Simulation summary

Calculations on a neutral Ag vacancy in Ag3Te in Pm-3m (32-atom cell) with hybrid DFT (HSE06) yield an electronic DOS in a window of about ±0.4 eV centered on the Fermi energy of 0.189 states/eV per atom. Calculations on the Mg-Sc-Rh-Ag compound MgSc7Rh2Ag6 in No. 107 with OFR2 yield an electronic DOS in a window of about ±0.4 eV centered on the Fermi energy of 0.762 states/eV per atom.